Computed values

Calculations on Si on Ga's site next to interstitial O in InGaZnO4 [P2/m] (Ga and Zn ordered in rows, charge +1, on the O site with 1 Ga at 1.94 Å and 3 In at 2.21 to 2.23 Å) with DFT-r2SCAN yield a Bader charge of one O atom 0.9 Å from the defect center of -0.83 e, a Bader charge of one O atom 1.8 Å from the defect center of -1.45 e, a Bader charge of one O atom 1.9 Å from the defect center of -0.68 e, an O Bader charge (mean of 2 atoms, 2.0 Å from defect centre) of -1.47 e, a Bader charge of one O atom 2.7 Å from the defect center of -1.42 e and a Bader charge of one Zn atom 3.1 Å from the defect center of 1.34 e. With r²SCAN on r²SCAN+rVV10 geometries, we obtain for a surface O atom (bonded to 2 H and Hf; donating an H bond to O; 0.2 Å above the adsorbate-free surface's top heavy atom) beside intact adsorbed Mo(CO)6 on hydroxylated monoclinic HfO$_{2}$($\bar{1}$11) surface (2.3 terminal OH/nm², 2.3 bridging OH/nm²) (θ = 0.76 nm⁻²) (remark: a bond of the surface opens) a ground-state q$_{Bader}$(O) of -1.31 e and a Bader charge on O in the core-hole state, including the charge of the hole of -0.90 e. With r²SCAN on r²SCAN+rVV10 geometries, we obtain for an O atom (bonded to F and 2 Al of the surface) of reacted atomic O (turned into FO (with F from the slab, on Al)) on fluorine-terminated alpha-Al$_{2}$O$_{3}$(0001) with 15.3 bridging fluorine atoms per square nanometer (θ = 0.73 nm⁻²) (remark: other products may be lower; less sure, as electrons probably drifted into a level that the hole pulls down) a Bader charge on O in the core-hole state, including the charge of the hole of -0.36 e and an adsorbate's uptake of Bader electrons in response to core ionisation (overstates the charge transfer) of 0.67. Calculations on a Si dopant on a Hf site neighboring a Ga dopant on a Hf site in hafnium zirconate [Pc] (polar orthorhombic, layer-by-layer Hf/Zr ordering on (001), defect charge -1) with DFT-r2SCAN yield a Bader charge of one O atom 2.8 Å from the defect center (lower value of the 2 types at that distance) of -1.51 e, a Bader charge on a single O atom at 2.8 Å from the defect centre, the higher of 2 distinct values there of -1.31 e, a Bader charge of one Zr atom 3.0 Å from the defect center of 2.67 e, a Bader charge of one O atom 3.3 Å from the defect center of -1.34 e, a Bader charge of one O atom 3.5 Å from the defect center of -1.30 e and a Bader charge of one O atom 3.6 Å from the defect center of -1.33 e. With DFT-r2SCAN, we obtain for P on Si's site next to Sn on Si's site in alpha-quartz SiO2 [P3221] (charge +1) a Bader charge of one O atom 0.7 Å from the defect center of -1.45 e, a Bader charge of one O atom 2.2 Å from the defect center of -1.58 e, a Bader charge of one O atom 2.4 Å from the defect center of -1.41 e, a Bader charge of one O atom 2.7 Å from the defect center of -1.57 e, a Bader charge of one O atom 2.8 Å from the defect center of -1.57 e and a Bader charge of one O atom 2.9 Å from the defect center of -1.41 e. Calculations on a Ge dopant on an Y site in cubic yttrium(III) oxide [Ia$\bar{3}$] (charge +1, on the Y site with 6 O at 2.25 to 2.33 Å, atom: O with 1 Ge at 1.82 Å and 3 Y at 2.50 to 2.55 Å, 1.8 Å from the defect) with DFT-r2SCAN yield an O Bader charge q (ground state) of -1.38 e and a change in O Bader charge relative to the perfect crystal of 0.09 e. With r²SCAN on r²SCAN+rVV10 geometries, we obtain for a surface O atom (bonded to 2 Zr, and to Al of the adsorbate; 0.1 Å above the adsorbate-free surface's top heavy atom; one of 2 alike) beside reacted AlCl3 (split into AlCl2 (on O and Zr) and Cl (on Zr)) on bare m-ZrO$_{2}$($\bar{1}$11) surface (θ = 0.75 nm⁻²) (remark: other products may be lower) a ground-state q$_{Bader}$(O) of -1.45 e, a Bader charge on O in the core-hole state, including the charge of the hole of -0.86 e and a spread of initial-state O 1s binding-energy shifts over like sites (maximum minus minimum) of 0.08 eV. Calculations on an O atom (bonded to C, and to Rh of the surface) of intact adsorbed EtCOOH on clean Rh(111) surface (θ = 1.01 nm⁻²) with r²SCAN on r²SCAN+rVV10 geometries yield a ground-state q$_{Bader}$(O) of -1.17 e, a Bader charge on O in the core-hole state, including the charge of the hole of -0.73 e and an adsorbate's uptake of Bader electrons in response to core ionisation (overstates the charge transfer) of 0.55. With DFT-r2SCAN, we obtain for Au on In's site in bixbyite In2O3 [Ia-3] (charge 0, on the In site with 6 O at 2.13 to 2.23 Å, atom: O with 1 Au at 1.99 Å and 3 In at 2.22 to 2.25 Å, 2.0 Å from the defect) an O Bader charge q (ground state) of -1.10 e and a change in O Bader charge relative to the perfect crystal of 0.19 e. With r²SCAN on r²SCAN+rVV10 geometries, we obtain for an O atom (bonded to H and C, and to Ir of the surface; donating an H bond to O) of intact adsorbed hexafluoroacetylacetone (enol) on clean Ir(111) surface (θ = 0.98 nm⁻²) a ground-state q$_{Bader}$(O) of -1.16 e, a Bader charge on O in the core-hole state, including the charge of the hole of -0.77 e and an adsorbate's uptake of Bader electrons in response to core ionisation (overstates the charge transfer) of 0.66. Calculations on a Mo dopant on a Ge site in rutile germanium oxide [P4$_{2}$/mnm] (in the q = +2 charge state) with DFT-r2SCAN yield an O Bader charge (mean of 2 atoms, 1.8 Å from defect centre) of -1.11 e, an O Bader charge (mean of 4 atoms, 1.9 Å from defect centre) of -1.18 e, a Ge Bader charge (mean of 2 atoms, 3.0 Å from defect centre) of 2.59 e, an O Bader charge (mean of 2 atoms, 3.2 Å from defect centre) of -1.28 e and an O Bader charge (mean of 5 atoms, 3.4 Å from defect centre) of -1.27 e.